Computed values

compound, symmetry, theory, remark, bulk modulus [GPa]
CrIr5, Amm2, GGA-PBEsol, -, 372
Pu4BiSb3, Pm-3m, PET-OMat-S (machine-learned potential), -, 49
Be3CuSe2Te2, C2, PET-MAD-S 1.6 (machine-learned potential), -, 61
Sc3AlO, Pmmm, GGA-PBEsol, -, 98
BaMgBiH, P3m1, GGA-PBEsol, -, 33
CrFe3Ir4, I4/mmm, GGA-PBEsol, doubtful, 250
VPd11, Cmmm, MACE-MPA-0 (machine-learned potential), -, 159
YScTe3, P2_1/m, PET-OMAD-S (machine-learned potential), -, 29